formula  space group  method  energy of mixing from GaSbO4 and AlSbO4 in the Pnc2 structure [meV/atom]
monoclinic AlGaSb<sub>2</sub>O<sub>8</sub>  P2  SevenNet-l3i5 (machine-learned potential)  -0.692
monoclinic AlGa<sub>3</sub>Sb<sub>4</sub>O<sub>16</sub>  C2  DFT (PBEsol)  1.138